| compound | symmetry | system | method | remark | defect formation energy [eV] |
|---|---|---|---|---|---|
| Ba2ScTaO6 | #123 | neutral O monovacancy (V(O)) (next to 2 Ta), pure-element reservoirs, 40-atom supercell | HSE06 | doubtful: it includes the strain energy of another functional's geometry | 6.5 |
| ordered W0.25Mo0.75S0.5Te1.5 | #44 | neutral W self-interstitial (W(i)), pure-element reservoirs, 24-atom supercell | r2SCAN+rVV10 | doubtful: the cells may differ in a second way, such as a distortion that only some of them made, so their differences needn't come from the stated change | 4.1 |
| Mg5Ta3N8 | #166 | neutral O at an interstitial site (O(i)), pure-element reservoirs, 32-atom supercell | HSE06 | doubtful: it includes the strain energy of another functional's geometry | 1.2 |
| HfWC | #157 | neutral W self-interstitial (W(i)), pure-element reservoirs, 27-atom supercell | r2SCAN | - | 7.0 |
| ordered W0.625Mo0.375 | #155 | neutral N at an interstitial site (N(i)), 32-atom simulation cell, W-rich chemical potentials | OFR2 | doubtful: it includes the strain energy of another functional's geometry | 0.0 |
| ordered PdIn0.75Al0.25 | #123 | neutral Pd antisite on the Al site (Pd(Al)), pure-element reservoirs, 32-atom supercell | N12 | doubtful: it includes the strain energy of another functional's geometry | 1.1 |
| IrIn5 | #51 | neutral In monovacancy (V(In)) (site 1 of 4), 24-atom simulation cell, In-rich chemical potentials | r2SCAN+SOC | doubtful: it includes the strain energy of another functional's geometry | 1.2 |
| ordered Ba0.5Sr1.5Zn | #12 | neutral H at an interstitial site (H(i)), pure-element reservoirs, 36-atom supercell | r2SCAN | - | -0.8 |
| BaCu2In | #166 | neutral Cu monovacancy (V(Cu)), pure-element reservoirs, 32-atom supercell | r2SCAN | - | 0.3 |
| PuRh3 | Pm-3m | neutral Pu vacancy, 32-atom cell, Pu-rich | LDA | doubtful: the cells may be in different spin or electronic states, so their differences needn't come from the stated change | -2.4 |
| ordered GeS0.5Te0.5 | #160 | neutral Te antisite on the Ge site (Te(Ge)) (6-fold site), pure-element reservoirs, 28-atom supercell | PET-OMAD-S (machine-learned potential) | - | 1.0 |
| Tl6SI4 | #128 | neutral I monovacancy (V(I)), pure-element reservoirs, 44-atom supercell | PBEsol | - | 2.7 |
| CaAg6In6 | #12 | neutral In monovacancy (V(In)) (site 2 of 3), pure-element reservoirs, 26-atom supercell | LDA | doubtful: it includes the strain energy of another functional's geometry | 1.5 |
| Ta4CoP | #97 | neutral P monovacancy (V(P)), pure-element reservoirs, 24-atom supercell | r2SCAN | - | 5.7 |
| SnBr2 (tin(II) bromide) | #176 | neutral Sn antisite on the Br site (Sn(Br)) (2-fold site), 36-atom simulation cell, Sn-rich chemical potentials | SevenNet-0 (machine-learned potential) | doubtful: it includes the strain energy of another functional's geometry | 0.6 |
| Hf3Ta2S2Se8 | #8 | neutral Hf monovacancy (V(Hf)) (site 3 of 3), pure-element reservoirs, 30-atom supercell | HSE06+D3(BJ) | doubtful: it includes the strain energy of another functional's geometry | 6.1 |